decomposition of the ZnI adsorbate to Zn and I adatoms on molybdenum (110) by harmonic transition-state theory on optB88-vdW//rev-vdW-DF2 (remark: the same calculation in rev-vdW-DF2 missed its lab check on barriers; a bond is so stretched that an adsorbate may be little more than its pieces; the path may rise further; the barrier may be far too high, as the path may not begin at the reactant's lowest pose; the path may not begin at the reactant's pose; only an estimate, as no saddle converged) -> log10 of the forward rate constant in s⁻¹ (200 °C) 2.8, log10 of the forward rate constant in s⁻¹ (300 °C) 4.4, log10 of the forward rate constant in s⁻¹ (400 °C) 5.6
oxygen vacancy near the a-SiO<sub>2</sub>/a-InGaZnO<sub>4</sub> interface, 3.1 Å into the amorphous InGaZnO4 from interface 2, total charge 0, reaction: the O vacancy + H2 → 2 H on its cations by HISS (remark: one path at one site in one model; an end point may not be fully relaxed; more than one step, with one saddle converged; the path dips below its start; the reactants have a lower arrangement; not checked against measurements) -> forward barrier 0.02 eV
In<sub>2</sub>O<sub>3</sub> in the amorphous phase, O atom (of a hydroxyl; neighbours In at 2.22 Å (which has 4 O), In at 2.28 Å (5 O), In at 2.47 Å (6 O); H at 0.980 Å; 0.98 Å from the defect) at an O vacancy holding two H (charge +2; as one H on metal and a hydroxyl; the missing O was bonded to 4 In; nearest metals In at 2.0 Å, In at 2.1 Å, In at 2.7 Å, In at 2.8 Å and In at 3.8 Å) by HSE06 on r2SCAN geometries (remark: such values missed their lab check; a learned potential made the glass) -> quadrupole coupling C_Q of ¹⁷O -5.06 MHz, field-gradient asymmetry η 0.83
wurtzite AlN with compensating vacancies on 4.17% of the cation sites and compensating vacancies on 4.17% of the N sites, stress-free, Al46N46 cell by HSE06 -> longitudinal sound speed along c at open circuit 10.33 km/s
PtZrGe (Pnma), r2SCAN structure, axes b < a < c by r2SCAN + SOC + Boltzmann transport with a constant relaxation time (remark: the same calculation in r2SCAN missed its lab check on Hall coefficients for a constant mean free path; its Fermi surface is small, so slight doping could change this greatly) -> ordinary weak-field Hall coefficient at 295 K (negative if electron-like) (field along a) -202 ×10⁻¹⁰ m³/C, ordinary weak-field Hall coefficient at 295 K (negative if electron-like) (field along b) 73.3 ×10⁻¹⁰ m³/C, ordinary weak-field Hall coefficient at 295 K (negative if electron-like) (field along c) 177 ×10⁻¹⁰ m³/C, ordinary weak-field Hall coefficient at 295 K (negative if electron-like) (averaged over directions) 16.0 ×10⁻¹⁰ m³/C
bare Ru(0001) slab, reaction [C4H10O3P]H* + HfCp(NMe2)3 → [C4H10O3P]Hf(C5H5)(NMe2)2* + HNMe2 (HfCp(NMe2)3 = (cyclopentadienyl)tris(dimethylamido)hafnium) at a full inhibitor layer of butylphosphonic acid (bound by BuPO3H2 → PC4H10O3* + ½ H2; 5.7 per nm²), 1.57 nm² cell by rev-vdW-DF2//r2SCAN+rVV10 (remark: not checked against measurements; from a constrained structure, not a true saddle; its electronic state is in doubt; the reference layer relaxed to a lower form) -> transition-state energy (relative to the separated reactants) 5.97 eV, activation barrier (from the adsorbed state) 6.53 eV
bare wurtzite ZnO(10-10), ordered monolayer of the phosphonic acid C12H27O3P (R-PO(OH)2 → RPO3H* + H*, R = dodecyl, H* on a surface anion), 3.98 molecules per nm², 2 per cell by optB88-vdW on rev-vdW-DF2 geometries (remark: not checked against measurements; a proton has passed between the heads, so the equation gives their average form) -> reaction energy per molecule (from the uncoated surface and the gas, negative if favourable) -4.34 eV
the gas-phase ligand exchange Al(C2H5)3 + Al(CH3)3 → Al(C2H5)2(CH3) + Al(C2H5)(CH3)2 by ωB97X-D3(BJ) -> Al-C distance (new bond in the first product) 1.96 Å, Al-C Mayer bond order (new bond in the first product) 1.08, Hirshfeld charge on the Al in the first product 0.58 e, Al-C distance (new bond in the second product) 1.96 Å, Al-C Mayer bond order (new bond in the second product) 1.01, Hirshfeld charge on the Al in the second product 0.58 e
gaseous ZrCl3(OCH2CF3)⁺, doublet, rearranged, cation of: trichloro(2,2,2-trifluoroethoxo)zirconium by ωB97X-D3(BJ) -> Hirshfeld charge on the Zr atom 0.77 e, least positive Hirshfeld charge on one Cl atom -0.08 e, most positive Hirshfeld charge on one Cl atom 0.08 e, Hirshfeld spin population on the Zr atom 0.00, lowest Hirshfeld spin population on one Cl atom 0.00, highest Hirshfeld spin population on one Cl atom 0.51
clean Si(001)-2×1, reaction SiH3CH3(g) → SiH2CH3* + H* (dissociative adsorption; SiH2CH3 goes to the Ge atom and H to the Si atom) at the two atoms of one dimer (bare Si and bare Ge), 2.36 nm² cell by transition-state theory on HSE06-D3(BJ)//r2SCAN+rVV10 (remark: r2SCAN+rVV10 missed its lab check on barriers) -> log10 of the rate of crossing the barrier in s⁻¹ (from the gas at 1 Torr, per free site, 400 °C) 3.4, log10 of the rate of crossing the barrier in s⁻¹ (from the gas at 1 Torr, per free site, 600 °C) 3.1, log10 of the rate of crossing the barrier in s⁻¹ (from the gas at 1 Torr, per free site, 800 °C) 3.0, log10 of the rate of crossing the barrier in s⁻¹ (from the gas at 1 Torr, per free site, 1000 °C) 2.9, log10 of the rate constant of crossing the barrier in s⁻¹ (from the adsorbed state, 400 °C) 8.8, log10 of the rate constant of crossing the barrier in s⁻¹ (from the adsorbed state, 600 °C) 9.6
amorphous Al<sub>2</sub>O<sub>3</sub> with 7.2×10¹⁴ F atoms/cm², ligand transfer F* + SiCl2(CH3)2 → Cl* + SiFCl(CH3)2, which hands Cl to a top Al atom (originally bonded to 2 O and 2 F), 1.11 nm² cell by transition-state theory on rev-vdW-DF2//r2SCAN+rVV10 (remark: r2SCAN+rVV10 missed its lab check on barriers; one patch of a glass that a learned potential made; the barrier may be largely the molecule's release from another site; the surface is metastable, as it has a lower form) -> log10 of the rate of crossing the barrier in s⁻¹ (from the gas at 1 Torr, per free site, 150 °C) -2.2, log10 of the rate of crossing the barrier in s⁻¹ (from the gas at 1 Torr, per free site, 250 °C) -1.8, log10 of the rate of crossing the barrier in s⁻¹ (from the gas at 1 Torr, per free site, 350 °C) -1.5, log10 of the rate constant of crossing the barrier in s⁻¹ (from the adsorbed state, 150 °C) 2.4, log10 of the rate constant of crossing the barrier in s⁻¹ (from the adsorbed state, 250 °C) 4.2, log10 of the rate constant of crossing the barrier in s⁻¹ (from the adsorbed state, 350 °C) 5.4
monoclinic ZrO<sub>2</sub>, vacancy–Cl complex (V<sub>Zr</sub>–Cl<sub>O</sub>), charge -3, on the O site with 3 Zr at 2.05 to 2.16 Å, atom: Cl with 2 Zr at 2.50 to 2.59 Å and 9 O at 2.74 to 3.15 Å, part of the defect by r2SCAN -> Bader charge of Cl (ground state) -0.67 e
CH<sub>2</sub>OH dissociation into CH<sub>2</sub> and OH on the Si-terminated (011) surface of PtSi (lattice axes b < a < c) by r2SCAN+rVV10//rev-vdW-DF2 (remark: not checked against measurements) -> reaction energy (each species adsorbed separately) -1.25 eV
N penetration into stepped Ir(211), 1.4 N atoms/nm², from its most stable site up to 2.15 Å deep to that 2.15 to 4.3 Å deep by rev-vdW-DF2 + harmonic transition-state theory -> log10 of the rate constant in s⁻¹ (200 °C) -16.1, log10 of the rate constant in s⁻¹ (300 °C) -11.0, log10 of the rate constant in s⁻¹ (400 °C) -7.5
N occupying the oxygen site in amorphous 1:1:2 In-Ga-Zn oxide, at an O site originally bonded to Zn at 1.97 Å, Zn at 2.07 Å, In at 2.13 Å, In at 2.29 Å by r2SCAN (remark: a learned potential made the glass; not checked against measurements, and a related check on crystals missed; one site in one model) -> transition level above valence band (+1/-1) 0.39 eV
amorphous In-Ga-Zn-O (In:Ga:Zn = 1:4:1), O atom (bonded to 3 Ga; 3.17 Å from the defect) at an O vacancy holding one H (charge +1; as H on metal; the missing O was bonded to 1 In and 2 Ga; nearest metals Zn at 2.0 Å, In at 2.3 Å, Ga at 2.7 Å, Ga at 3.1 Å and Ga at 3.4 Å) by r2SCAN (remark: such values missed their lab check; a learned potential made the glass; includes a lasting rearrangement of the glass) -> quadrupole coupling C_Q of ¹⁷O 6.51 MHz, field-gradient asymmetry η 0.06